Crystal, Symmetry, System, Functional, Result
monoclinic Sr₂MgB₂O₆(100) surface, "C2/m, #12", film thickness 12.0 Å, MACE-MPA-0+D3(BJ) (machine-learned potential), surface formation energy 1.28 J/m2
tetragonal CaMnFeAs₂(100) surface, "I-4m2, #119", film thickness 5.7 Å, DFT-PBEsol, work function φ 3.76 eV